First-principles data

The (130) surface of V2MnSi6 (C222) was studied in r2SCAN, where its specific surface energy equals 1.94 J/m2.
Within r2SCAN, the (100) surface of MgCoNi (Amm2) is found to have a specific surface energy of 1.83 J/m2.
A (0 1 0)-oriented surface of MnAgF6 (P-1, #2) was studied in r²SCAN+U, where its specific surface energy equals 0.19 J/m2.
A (0 0 1)-oriented surface of CrBaF5 (P212121, #19) was studied in r²SCAN+U, where its specific surface energy equals 0.38 J/m2.
A (0 0 1)-oriented surface of WMgYNaO6 (P21, #4) was studied in r2SCAN (remark: may be polar), where its specific surface energy equals 1.85 J/m2.
A (0 1 0)-oriented surface of NiCsO2 (C2/m, #12) was studied in r2SCAN, where its specific surface energy equals 0.24 J/m2.
A (6 0 -1)-oriented surface of Sn5Se6 (C2/m, #12) was studied in r²SCAN+rVV10 (remark: perhaps lowered by a distortion), where its specific surface energy equals 0.26 J/m2.
Within r²SCAN+rVV10, a (1 1 4)-oriented surface of Sn4Cu4Tb3 (Immm, #71) is found to have a specific surface energy of 1.37 J/m2.
A (1 1 0)-oriented surface of Al2MgSiN4 (I-42m, #121) was studied in r²SCAN+rVV10, where its specific surface energy equals 2.57 J/m2.
A (1 1 1)-oriented surface of manganese distannide (I4/mcm, #140) was studied in r2SCAN, where its specific surface energy equals 0.82 J/m2.
Within r2SCAN, a (0 1 1)-oriented surface of Ta2FeS6 (Cm, #8) (spin polarisation off) (remark: may be polar) is found to have a specific surface energy of 0.60 J/m2.
A (1 1 -1)-oriented surface of protactinium pentachloride (C2/c, #15) was studied in r²SCAN+rVV10, where its specific surface energy equals 0.14 J/m2.
Within r2SCAN, the (30-31) surface of Cu6ZnSi (P-6m2) is found to have a specific surface energy of 1.45 J/m2.
Within r2SCAN, the (110) surface of TiGe (Pnma) is found to have a specific surface energy of 1.42 J/m2.
The (10-11) surface of Mn3Al10 (P63/mmc) was studied in r2SCAN, where its specific surface energy equals 1.46 J/m2.
A (2 1 1)-oriented surface of A-site-ordered perovskite Mn4Cu3BiO12 was studied in r2SCAN, where its specific surface energy equals 1.36 J/m2.
The (221) surface of L12 Fe3Ga (Pm-3m) was studied in r2SCAN, where its specific surface energy equals 2.20 J/m2.
A (1 0 2)-oriented surface of Al2Pd2Ce (P4/nmm, #129) was studied in r2SCAN, where its specific surface energy equals 1.42 J/m2.
Within r2SCAN, a (1 0 1)-oriented surface of chalcopyrite silver indium sulfide (I-42d, #122) is found to have a specific surface energy of 0.43 J/m2.
Within r2SCAN, a (4 0 -1)-oriented surface of La3Ge2Si2 (C2/m, #12) is found to have a specific surface energy of 0.83 J/m2.
The (112) surface of TiW7 (P4/mmm) was studied in r2SCAN, where its specific surface energy equals 3.40 J/m2.
The (01-12) surface of MgCN2 (R-3m) was studied in r²SCAN+rVV10, where its specific surface energy equals 0.69 J/m2.
Within r2SCAN, a (2 1 0)-oriented surface of triiron silicide (Fm-3m, #225) is found to have a specific surface energy of 2.26 J/m2.
The (20-21) surface of gamma-MoC (P-6m2) was studied in r2SCAN, where its specific surface energy equals 3.42 J/m2.